[r²SCAN+D4+SOC] RbKS (Pnma), (001) surface, 9.4 Å film: ionization energy = 3.0 eV
[r²SCAN] Ta₂Fe₃Co (R3̄m, rhombohedral), neutral Ta on the Fe site (Ta_Fe), calculated in a cell of 24 atoms: density of states within about 0.4 eV of the Fermi level = 1.029 states/eV per atom, spin polarisation near the Fermi level = 4.70 %, net spin moment of the cell = 30.91 μB, largest spin moment on one atom = 2.473 μB
[HSE] Fe₅Co₆Al (Immm, orthorhombic), (001)-oriented surface, 17.9 Å thick film: density of states within about 0.2 eV of the Fermi level = 0.125 states/eV per atom, spin polarisation near the Fermi level = 98.68 %, largest spin moment on one atom = 3.342 μB
[r²SCAN] AuGa₅Te₈ (C2, monoclinic), Sb substituting for Te (Sb_Te) (site 2 of 4), 1 of 16 replaced: substitution energy = 1.0 eV
[HSE06+D3(BJ)] ZrPt2S3Se3 (P3m1), As substituting for Se (site 2 of 3), 1 in 12: calculated gap between filled and empty levels = 0.000 eV
[GGA-PBEsol] ilmenite-type zinc metasilicate (R3̄, rhombohedral), Sb substituting for Si (Sb_Si), 1 of 8 replaced: calculated widest gap near the Fermi level = 2.335 eV, calculated gap between filled and empty levels = 0.000 eV
[WC] La2BiO2 (I4/mmm), neutral O vacancy, 25-atom cell: density of states within about 0.4 eV of the Fermi level = 0.298 states/eV per atom
[HSE] Mg5In2Sn2 (C2/m), (001) surface, 18.5 Å film: work function = 3.7 eV
[HSE] Cd₄At₇Cl (P1, triclinic): volume = 48 Å³/atom
[PET-OMat-S (machine-learned potential)] Pt₅NiCu₆ (Immm, orthorhombic), neutral Ni on the Pt site (Ni_Pt) (site 1 of 3), 36-site supercell, all Δμ = 0 relative to the elemental phases: formation energy = 0.3 eV
[HSE] Pd₄Te (P4̄2₁c, tetragonal): volume = 17 Å³/atom
[GGA-PBEsol] La2Fe2O3S2 (I4/mmm): calculated band gap = 0.0 eV